Computed values

When BaTiO3 (P4mm) is measured, the band gap is 3.1 eV (single crystal). With hybrid DFT (HSE06), we obtain for tetragonal BaTiO3 a calculated largest eigenvalue gap in the neighborhood of the Fermi level of 3.335 eV and a calculated gap between the highest occupied and lowest unoccupied levels of 3.335 eV.

Calculations on the (010) surface of TiNiS2 (space group Imm2) (5.6 Å film) with MACE-MPA-0 (machine-learned potential) yield a surface energy σ of 1.56 J m⁻².